- Rb3SbSe3 [P213, cubic], ion: Rb, by: vacancy, directions: 1: a learned potential (on structures that it relaxed and DFT didn't) diffusion barrier of rubidium vacancies along the easiest route, computed with a machine-learning force field (MLFF) 0.55 eV